Simulation summary

- Li2PdBr5 (Cmcm): r²SCAN+rVV10 reflectance at 450 nm 25 %, reflectance at 550 nm 25 %, reflectance at 633 nm 37 %, reflectance at 650 nm 38 %
- KCeZnSe3 (Cmcm): r²SCAN+rVV10 me* 15.00 m₀
- La6C2NCl3 (C2/m): r²SCAN cell volume per atom 23.1 Å^3/atom
- Ti3NbO8 (C2/m): r²SCAN+U shifted to the HSE06 gap principal refractive index at 589 nm (axis inclined 44° to c) 2.41, n(589 nm) at 4° from the b axis 2.81, index of refraction at 589 nm along a principal axis tilted 44° from a 2.90